Simulation summary

Ruddlesden-Popper Sr2TiO4, (001) film at -0.5% biaxial strain, space group I4/mmm, the ideal Ruddlesden-Popper cell's axes a ≤ b, single domain at 0 K and fixed strain; r2SCAN+rVV10 with PBEsol's Born charges and ε∞ (remark: this method missed its lab check); out-of-plane dielectric constant between fields of ±1 MV/cm 19.5; induced polarization along the film normal at E = 1 MV/cm 1.64 μC cm⁻²; out-of-plane energy storage density at 1 MV/cm 0.82 J/cm³
perovskite SrTiO3 with 1 Ti for Sr and 1 Sr vacancy in 4 formula units, lowest arrangement found, stress-free, space group P1, pseudocubic axes a ≤ b ≤ c, single domain at 0 K and fixed strain; GGA-PBEsol (remark: the same calculation in r2SCAN+rVV10 missed its lab check; omits the quantum motion that keeps real SrTiO3 non-polar); b-axis large-signal dielectric constant κ for a ±1 MV/cm field swing 32.2; induced polarization along b at 1 MV/cm (stiffer sense) 2.72 μC cm⁻²; energy stored per unit volume in a 1 MV/cm field along the stiffer of the ±b directions 1.35 J/cm³; ΔPb from 0 to 1 MV/cm (E ∥ b, softer sense) 2.80 μC cm⁻²; stored energy density at 1 MV/cm along the b axis for the softer field polarity 1.41 J/cm³
anatase cell of 12 TiO₂ units in which lead replaces 1 of the titanium atoms and 1 oxygen atom is missing, space group P1, lowest-energy configuration sampled, fully relaxed at zero pressure, a ≤ b in the parent anatase frame, single domain, strain held fixed, 0 K; r2SCAN+rVV10 with PBEsol's Born charges and ε∞ (remark: this method missed its lab check; the anatase cell is partly reconstructed); b-axis large-signal dielectric constant κ for a ±1 MV/cm field swing 44.0; induced polarization along b at 1 MV/cm (stiffer sense) 3.72 μC cm⁻²; energy stored per unit volume in a 1 MV/cm field along the stiffer of the ±b directions 1.84 J/cm³; ΔPb from 0 to 1 MV/cm (E ∥ b, softer sense) 3.89 μC cm⁻²; stored energy density at 1 MV/cm along the b axis for the softer field polarity 1.96 J/cm³
superlattice built from repeated rutile TiO₂/GeO₂ (110) bilayers, 1 and 3 cation planes in turn, stress-free, space group Pmmm, the ideal rutile cell's axes a ≤ b, single domain at 0 K and fixed strain; r2SCAN+rVV10 with PBEsol's Born charges and ε∞ (remark: this method missed its lab check; functionals disagree on whether it's polar; undoped rutile TiO2 comes out much too soft); out-of-plane dielectric constant between fields of ±1 MV/cm 18.4; dielectric polarisation induced along the layer normal by a 1 MV cm⁻¹ field 1.54 μC cm⁻²; energy storage density at 1 MV/cm perpendicular to the layers 0.76 J/cm³
CaTiO₃ in the perovskite structure with 3 Y and 3 Al substituting for Ca and Ti, respectively, per 8 f.u., one special quasirandom structure, stress-free geometry, space group P1, pseudocubic a ≤ b ≤ c, mechanically clamped single domain at 0 K; GGA-PBEsol (remark: the same calculation in r2SCAN+rVV10 missed its lab check; the perovskite cell's tilts and polarity may come from its cation order; the cell is polar, so this may be a frozen ferroelectric's response; r2SCAN+rVV10 overestimates undoped CaTiO3's permittivity); b-axis large-signal dielectric constant κ for a ±1 MV/cm field swing 71.1; induced polarization along b at 1 MV/cm (stiffer sense) 5.37 μC cm⁻²; energy stored per unit volume in a 1 MV/cm field along the stiffer of the ±b directions 2.53 J/cm³; ΔPb from 0 to 1 MV/cm (E ∥ b, softer sense) 7.04 μC cm⁻²; stored energy density at 1 MV/cm along the b axis for the softer field polarity 3.45 J/cm³
anatase TiO2 with 1 Sc for Ti and 1 interstitial Li in 8 formula units, lowest arrangement found, stress-free, space group P1, the ideal anatase cell's axes a ≤ b, single domain at 0 K and fixed strain; r2SCAN+rVV10 with PBEsol's Born charges and ε∞ (remark: this method missed its lab check; functionals give different space groups; the cell is polar, so this may be a frozen ferroelectric's response); b-axis large-signal dielectric constant κ for a ±1 MV/cm field swing 102; induced polarization along b at 1 MV/cm (stiffer sense) 7.92 μC cm⁻²; energy stored per unit volume in a 1 MV/cm field along the stiffer of the ±b directions 3.17 J/cm³; ΔPb from 0 to 1 MV/cm (E ∥ b, softer sense) 9.91 μC cm⁻²; stored energy density at 1 MV/cm along the b axis for the softer field polarity 3.18 J/cm³
rutile TiO₂ with 1 Ti replaced by Mg and 1 oxygen vacancy in a supercell of 8 formula units, lowest-energy configuration found, (110) film under +2% biaxial strain, space group P1, ideal rutile axes with a ≤ b, single domain, constant strain, 0 K; LDA (remark: the same calculation in r2SCAN+rVV10 missed its lab check; for one orientation of the dopants; the cell is polar, so this may be a frozen ferroelectric's response; undoped rutile TiO2 comes out much too soft); out-of-plane dielectric constant between fields of ±1 MV/cm 46.2; out-of-plane induced polarization at 1 MV/cm (stiffer sense) 3.92 μC cm⁻²; dielectric energy storage density under 1 MV/cm perpendicular to the film for the stiffer field sign 1.93 J/cm³
anatase TiO₂ co-doped with 1 B substituting for Ti and 1 interstitial H per 8 formula units, space group P1, lowest-energy configuration sampled, fully relaxed at zero pressure, a ≤ b in the parent anatase frame, single domain, strain held fixed, 0 K; GGA-PBEsol (remark: the same calculation in r2SCAN+rVV10 missed its lab check; the cell is polar, so this may be a frozen ferroelectric's response); b-axis large-signal dielectric constant κ for a ±1 MV/cm field swing 54.6; induced polarization along b at 1 MV/cm (stiffer sense) 4.60 μC cm⁻²; energy stored per unit volume in a 1 MV/cm field along the stiffer of the ±b directions 2.27 J/cm³; ΔPb from 0 to 1 MV/cm (E ∥ b, softer sense) 4.88 μC cm⁻²; stored energy density at 1 MV/cm along the b axis for the softer field polarity 2.44 J/cm³
anatase TiO₂ supercell of 8 formula units with 1 Ca and 2 Ta substituting for Ti, space group P1, lowest-energy configuration sampled, fully relaxed at zero pressure, a ≤ b in the parent anatase frame, single domain, strain held fixed, 0 K; LDA (remark: the same calculation in r2SCAN+rVV10 missed its lab check; the cell is polar, so this may be a frozen ferroelectric's response); b-axis large-signal dielectric constant κ for a ±1 MV/cm field swing 67.8; induced polarization along b at 1 MV/cm (stiffer sense) 4.92 μC cm⁻²; energy stored per unit volume in a 1 MV/cm field along the stiffer of the ±b directions 2.31 J/cm³; ΔPb from 0 to 1 MV/cm (E ∥ b, softer sense) 6.90 μC cm⁻²; stored energy density at 1 MV/cm along the b axis for the softer field polarity 3.20 J/cm³
RP-structured Sr₅Ti₄O₁₃, (001) film at -0.5% biaxial strain, space group Ccce, the ideal Ruddlesden-Popper cell's axes a ≤ b, single domain at 0 K and fixed strain; LDA (remark: the same calculation in r2SCAN+rVV10 missed its lab check); out-of-plane dielectric constant between fields of ±1 MV/cm 47.3; induced polarization along the film normal at E = 1 MV/cm 4.10 μC cm⁻²; out-of-plane energy storage density at 1 MV/cm 2.04 J/cm³
rutile TiO₂ supercell (8 formula units) containing 1 interstitial H plus 1 N substituting for O, lowest-energy ordering found, stress-free Cm structure, ideal rutile setting with a ≤ b, clamped single-domain response at 0 K; LDA (remark: the same calculation in r2SCAN+rVV10 missed its lab check; undoped rutile TiO2 comes out much too soft); large-signal εr (E ∥ c, ±1 MV/cm) 226; induced dipole moment per unit volume along c in a 1 MV/cm field 19.90 μC cm⁻²; stored energy density U under an electric field of 1 MV/cm along c 9.56 J/cm³
rutile TiO₂ with 2 Ti replaced by Al and 1 oxygen vacancy in a supercell of 8 formula units, most energetically favorable configuration examined, (001) film with +1% biaxial misfit strain, symmetry Cm, ideal rutile parent-cell axes a ≤ b, constant-strain monodomain response at 0 K; r2SCAN+rVV10 with PBEsol's Born charges and ε∞ (remark: this method missed its lab check; undoped rutile TiO2 comes out much too soft); out-of-plane dielectric constant between fields of ±1 MV/cm 68.9; out-of-plane induced polarization at 1 MV/cm (stiffer sense) 5.74 μC cm⁻²; dielectric energy storage density under 1 MV/cm perpendicular to the film for the stiffer field sign 2.77 J/cm³